Simulation summary

DFT (PBE) gives Cd substituting for Ga (4-fold site) in Ga2Al2N3As (P3m1) (1 in 8) (remark: doubtful) a substitution energy of 0.58 eV.
DFT (PBEsol) gives substitutional molybdenum (Mo_Fe) in bcc Fe (Im-3m) (sublattice concentration 1/32) (remark: doubtful) a substitution energy of 0.08 eV.
DFT-LDA gives Sn substituting for Sb (site 3 of 5) in BiSb5Te6 (P3m1) (1 in 15) (remark: doubtful: it includes the strain energy of another functional's geometry) a substitution energy of -0.19 eV.
DFT-LDA predicts that tin substituting for niobium (Sn_Nb) in NbTa2C3 (P-3m1) (sublattice concentration 1/4) (remark: doubtful: it includes the strain energy of another functional's geometry) has a substitution energy of 5.74 eV.
DFT-LDA predicts that lead substituting for chromium (Pb_Cr) in Cr2CdSe4 (I41/amd) (sublattice concentration 1/8) (remark: doubtful: it includes the strain energy of another functional's geometry) has a substitution energy of 0.73 eV.
PW91 gives zinc substituting for lithium (Zn_Li) (11-fold site) in Li2Si (R-3m) (sublattice concentration 1/16) (remark: doubtful: it includes the strain energy of another functional's geometry) a substitution energy of 0.36 eV.
PBEsol+D3(BJ) predicts that fluorine substituting for oxygen (F_O) in beta-cristobalite SiO2 (I-42d) (sublattice concentration 1/16) (remark: doubtful: it includes the strain energy of another functional's geometry) has a substitution energy of 3.81 eV.
vdW-DF-cx gives vanadium substituting for tin (site 1 of 2) in ordered Mg0.5Cd0.5SnO3 (R3) (sublattice concentration 1/8) (remark: doubtful: it includes the strain energy of another functional's geometry) a substitution energy of -2.13 eV.
DFT-LDA gives Sb substituting for S in SnPtSSe3 (P3m1) (1 in 4) (remark: doubtful: it includes the strain energy of another functional's geometry) a substitution energy of 1.36 eV.
PET-OMat-S (machine-learned potential) gives Pt substituting for Ni in CoNiGeSi3 (R3m) (1 in 4) a substitution energy of -0.14 eV.
PBE+D3 predicts that silicon substituting for aluminum (Si_Al) in AlAuAsBr (Cc) (sublattice concentration 1/8) (remark: doubtful: it includes the strain energy of another functional's geometry) has a substitution energy of 1.98 eV.
r2SCAN meta-GGA gives nickel substituting for lithium (Ni_Li) in ordered Na0.5Li0.5Ta0.5Nb0.5O3 (R3) (sublattice concentration 1/4) (remark: doubtful) a substitution energy of 3.91 eV.